Computed values

When O at a vacancy of Cu near Cu on Al's site in Cu2Al3 (P-3m1) (replacing one 1a Al atom) is calculated with PBEsol + defect scattering theory (remark: not checked against measurements), the Δρ0,avg/c in the dilute limit is 29.0 μΩ cm per at.%.

We ran PBEsol + defect scattering theory on interstitial N next to a vacancy of Li in LiAl (Fd-3m) (in a hole beside the vacant site) (remark: not checked against measurements; less reliable, as a host atom has left its site) and found that its specific residual resistivity (dilute limit) is 48.5 μΩ cm per at.%.

When interstitial O in Ni2Al3 (P-3m1) (having pushed one Ni off its site) is calculated with RPBE + defect scattering theory (remark: not checked against measurements; less reliable, as a host atom has left its site), the Δρ0,avg/c in the dilute limit is 29.5 μΩ cm per at.%.

When P on Si's site near Si on Co's site in CoSi (P213) is calculated with PBEsol + defect scattering theory (remark: not checked against measurements; only the initial slope, as a whole at.% may add far less; another form has nearly the same energy; may not be converged with the cell's size), the specific residual resistivity (dilute limit) is 3260 μΩ cm per at.%.

We ran r²SCAN + defect scattering theory on interstitial C next to a vacancy of Al in Al3Ta (I4/mmm) (vacancy on the 4d Al site, D022 structure) (remark: not checked against measurements; only the initial slope, as a whole at.% may add far less; spin-orbit coupling would change it) and found that its Δρ0,avg/c in the dilute limit is 90.2 μΩ cm per at.%, its a-axis residual resistivity per atomic percent in the dilute limit is 83.5 μΩ cm per at.% and its specific residual resistivity along the c axis (dilute limit) is 104 μΩ cm per at.%.

When the Vac_Rh–C_i complex in RhSi (P2_13, #198) (in a hole beside the vacant site) is calculated with PBEsol + defect scattering theory (remark: not checked against measurements; only the initial slope, as a whole at.% may add far less), the specific residual resistivity (dilute limit) is 616 μΩ cm per at.%.

When F at a vacancy of Cu near Cu on Al's site in AlCu (C2/m, #12) (substituting one 2d Al atom, β = 125°) is calculated with RPBE + defect scattering theory (remark: not checked against measurements; another form has nearly the same energy), the Δρ0,avg/c in the dilute limit is 19.1 μΩ cm per at.%.

When the Vac_Ca–O_i complex in CaSi (Cmcm, #63) (in a hole beside the vacant site) is calculated with r²SCAN + defect scattering theory (remark: not checked against measurements), the Δρ0,avg/c in the dilute limit is 64.1 μΩ cm per at.%, the a-axis residual resistivity per atomic percent in the dilute limit is 75.0 μΩ cm per at.%, the b-axis residual resistivity per atomic percent in the dilute limit is 77.7 μΩ cm per at.% and the specific residual resistivity along the c axis (dilute limit) is 39.7 μΩ cm per at.%.

We ran PBEsol + defect scattering theory on the Vac_Al–O_i complex in Al2Lu (Fd-3m, #227) (remark: not checked against measurements) and found that its specific residual resistivity (dilute limit) is 35.9 μΩ cm per at.%.

When substitutional S (S_Ti) in the off-centre configuration in Si2Ti (Fddd, #70) (lattice parameters ordered a < b < c) is calculated with RPBE + defect scattering theory (remark: not checked against measurements; only metastable, as the same atoms are lower as a pair), the Δρ0,avg/c in the dilute limit is 26.9 μΩ cm per at.%.

We ran RPBE + defect scattering theory on interstitial N next to a vacancy of Ni in Ni5Al3 (Cmmm) (vacancy on the 4e Ni site, with the a axis shorter than b) (remark: not checked against measurements) and found that its Δρ0,avg/c in the dilute limit is 37.7 μΩ cm per at.%.

When the Vac_Si–N_i complex in OsSi (Pm-3m, #221) is calculated with PBEsol + defect scattering theory (remark: not checked against measurements; spin-orbit coupling would change it), the specific residual resistivity (dilute limit) is 16.1 μΩ cm per at.%.

We ran r²SCAN + defect scattering theory on P on Al's site near Al on Ru's site in AlRu (Pm-3m, #221) (remark: not checked against measurements) and found that its specific residual resistivity (dilute limit) is 9.43 μΩ cm per at.%.

We ran PBEsol + defect scattering theory on the Vac_Al–N_i complex in Al3Pt2 (P-3m1, #164) (vacant Al 1a site) (remark: not checked against measurements; only metastable, as the same atoms are lower as a pair) and found that its Δρ0,avg/c in the dilute limit is 50.3 μΩ cm per at.%.

When the Vac_Li–O_i complex in Al3Li (Pm-3m, #221) is calculated with PBEsol + defect scattering theory (remark: not checked against measurements; probably only metastable against splitting into two defects), the specific residual resistivity (dilute limit) is 7.36 μΩ cm per at.%.

When P on Si's site near Si on Ni's site in NiSi2 (Fm-3m, #225) is calculated with r²SCAN + defect scattering theory (remark: not checked against measurements; the real crystal may never be dilute in its defects), the specific residual resistivity (dilute limit) is 22.0 μΩ cm per at.%.